tetragonal MoMnO4 in I4_1md, #109 by r²SCAN → maximum local magnetic moment 3.44 μB, saturation magnetization 0.91 T, abs(P(EF)) 100 %, FM stabilisation energy against the most favourable competing order 18 meV per magnetic atom
monoclinic VTiAgO5 in P2_1/c, #14 by r²SCAN → calculated density 4.68 g/cc, ΔE vs. competing phases 23 meV atom⁻¹, crystal binding energy relative to isolated atoms 5.69 eV/atom
rhombohedral Ir3ZrRhBi3O14(21-31) surface in R-3m, #166 by r²SCAN → surface formation energy 1.21 J/m2
orthorhombic GeTeSe4 in Cmcm, #63 by r2SCAN+rVV10 → computed band gap 0.00 eV
triclinic SnSrO in P-1, #2 by r²SCAN (remark: the magnetic order is undecided) → maximum local magnetic moment 0.21 μB, saturation magnetization 0.00 T, abs(P(EF)) 0.00 %, FM stabilisation energy against the most favourable competing order -1 meV per magnetic atom
hexagonal Mn6Ta3Ti3Ge2Si4 in P-62m, #189 by r²SCAN → B0 148 GPa
cubic HfMgF6 in Fm-3m, #225 by the RPA on formation and cohesion (on r2SCAN's orbitals) → RPA energy of formation ΔEf -3.91 eV/atom, cohesive energy E_coh from ACFDT-RPA 5.41 eV/atom
orthorhombic MnVTiZrGe2 in Pmc2_1, #26 by r²SCAN → magnetization M 0.15 μB per atom